{"compound": "I6InRu", "space_group": "C2, No. 5", "method": "N12-SX", "maximum site-projected spin moment [Bohr magnetons]": 0.816}
{"compound": "Mg2SiO4", "space_group": "Cmc21", "system": "Cr substituting for Si, 1 in 6", "method": "hybrid DFT (HSE06)", "remark": "doubtful: two programs disagree under PBEsol", "maximum site-projected spin moment [Bohr magnetons]": 1.760}